DFT results

wurtzite AlN (P63mc), Si on Al's site next to Ti on Al's site, charge 0, spin 1, about C1 symmetry, nucleus: Al with 4 N at 1.84 to 1.90 Å, 3.16 Å from the atom with the most spin by PBEsol on HSE06 geometries → aluminum-27 nuclear quadrupole coupling eQV_zz/h -3.28 MHz, Voronoi spin population of the atom 0.012 electrons